First-principles data

Within r2SCAN, the complex formed by a Sn substitutional and a S substitutional in germanium (at the measured lattice, charge +2, atom: Ge with 3 Ge at 2.45 to 2.46 Å and 1 S at 2.50 Å, 2.5 Å from the defect) is found to have a ground-state partial charge on germanium from Bader analysis of 0.22 e and a change in Ge Bader charge relative to the perfect crystal of 0.22 e.